DFT results

1. gas-phase reaction TeF2 + NH3 → TeF(NH2) + HF: transition-state theory on PBE0-D3(BJ) (remark: not checked against measurements; the barrier from the reactants' complex may be much higher) log10 k_eff (s⁻¹) per molecule at 100 Pa co-reactant pressure and 200 °C -3.5, log10 k_eff (s⁻¹) per molecule at 100 Pa co-reactant pressure and 300 °C -2.5, log10 k_eff (s⁻¹) per molecule at 100 Pa co-reactant pressure and 400 °C -1.8
2. aqueous cleavage of the Ge-Ge bond of Ge(GeH3)(OH)2-GeH3 (a cluster model of germanium) by F⁻ with NH4⁺, 3 further explicit waters, etchant at 1 mol/L, its parts already together, an alternative to the lowest path found, direct path with no adduct: LC-ωPBE-D3(BJ)/SMD//B3LYP-D4 (remark: this method missed its lab check; ωB97M-V's barriers for Ge and SiGe are far above those from measured etch rates) overall free-energy barrier ΔG‡ (25 °C, largest climb from the reactants or any earlier minimum) 133.1 kJ mol⁻¹
3. *TaI5 + *SiI3 → *TaI4 + *SiI4 on Si-terminated TaSi2(10-12): r2SCAN+rVV10//rev-vdW-DF2 (remark: this method puts whole depositions too far uphill) ΔEr (each adsorbed species calculated separately) 0.29 eV
4. free pair of neutral chromium and xenon atoms, lowest electronic state found, the interaction energy over the bare nuclei's repulsion: scalar-relativistic r2SCAN (remark: not checked against measurements) screening function at r = 1.3 Å 0.00380, screening function at r = 1.4 Å 0.00279, screening function at r = 1.5 Å 0.00206, screening function at r = 1.6 Å 0.00153, screening function at r = 1.8 Å 0.000850, screening function at r = 2 Å 0.000458